DFT results

Fe7Pt [Pmmm] was studied in v2-sregTM, where its density of states N(E) averaged over approximately EF ± 0.2 eV equals 0.597 states/eV per atom, its spin polarization around the Fermi energy equals -24.61 % and its maximum site-projected spin moment equals 2.812 Bohr magnetons.

Within DFT-PBEsol, FeNi6Zn [P4/mmm] is found to have a density of states N(E) averaged over approximately EF ± 0.2 eV of 0.788 states/eV per atom, a spin polarization around the Fermi energy of -48.82 %, a maximum site-projected spin moment of 2.707 Bohr magnetons, an E_MAE (easy axis > 0) of 0.002 meV/atom, a K_MCA (> 0 for an easy axis) of 0.031 MJ/m³ and an element-resolved orbital moment for the most magnetic element of 0.048 Bohr magnetons.

Within DFT (LDA), Hf2S [P63/mmc] (-2.4% [1-100] uniaxial strain) (remark: doubtful) is found to have a density of states N(E) averaged over approximately EF ± 0.2 eV of 0.504 states/eV per atom.

MgMnSi [P4/nmm] was studied in DFT-PBEsol, where its density of states N(E) averaged over approximately EF ± 0.2 eV equals 0.520 states/eV per atom, its spin polarization around the Fermi energy equals -7.60 %, its polycrystalline shear modulus in the Voigt-Reuss-Hill approximation equals 56.79 GPa, its Young's modulus E in the Hill approximation equals 143.8 GPa, its C11 equals 163.7 GPa and its C12 equals 91.82 GPa.